DFT results

1. Rh2MgSi (P4/mmm), Hg substituting for Mg, 1 out of 8: HSE03 density of electronic states g(E) within roughly 0.4 eV on either side of the Fermi level 0.244 states/eV per atom
2. BaSrSbI (R3m), Sn substituting for Sb, 1 in 7: r²SCAN net spin magnetisation per cell 0.994 μB, maximum atom-resolved spin moment 0.279 μB
3. γ-Ti3O5 (C2/c), Be substituting for O (site 1 of 3), 1 out of 20: BEEF-vdW density of electronic states g(E) within roughly 0.4 eV on either side of the Fermi level 0.585 states/eV per atom
4. Sc3AsS2 (C2/m), Ge substituting for As, 1 out of 5: GGA-PBEsol ΔE_sub 0.97 eV
5. Cu2GeSSe2 (Cmc21), (100)-oriented surface, 17.3 Å thin film: GGA-PBEsol E_vac − E_VBM 4.76 eV
6. Ga2ZnSSe3 (P1), Au substituting for Zn, 1 out of 5: r2SCAN-L (remark: doubtful: it includes the strain energy of another functional's geometry) ΔE_sub 2.46 eV
7. Al2In2BAs5 (R3m), Pb substituting for In (site 2 of 2), 1 out of 8: r²SCAN ΔE_sub 1.47 eV
8. rock-salt InN (Fm-3m), Cl substituting for N, 1 out of 16: GGA-PBEsol density of electronic states g(E) within roughly 0.4 eV on either side of the Fermi level 0.084 states/eV per atom